Computed values

the learned potential PET-OMATPES, at its own relaxed structure and not DFT's gives Ba3Gd4O9 (R3) a V0 (MLIP-relaxed structure) of 17.67 A^3/atom, a MLIP formation energy (MLIP-relaxed structures) of -3.399 eV/atom and a ML-potential decomposition energy (negative if stable, all structures relaxed with the same potential) of 23 meV atom⁻¹.
the learned potential PET-MAD, at its own relaxed structure and not DFT's gives YZrSi2 (Pmmn) a V0 (MLIP-relaxed structure) of 19.51 A^3/atom, a MLIP formation energy (MLIP-relaxed structures) of -0.907 eV/atom and a ML-potential decomposition energy (negative if stable, all structures relaxed with the same potential) of 48 meV atom⁻¹.